DFT results

[r2SCAN] Mg2Ag7InSb2 (space group Cmmm): plasma frequency = 3.98 eV, RMS Fermi velocity = 7.82 ×10⁵ m/s, interconnect figure of merit ρλ = 26.8 ×10⁻¹⁶ Ω m², min. plasma freq. = 3.12 eV, Drude plasma energy (maximum over directions) = 4.40 eV, ρλ along the most favorable axis = 23.1 ×10⁻¹⁶ Ω m²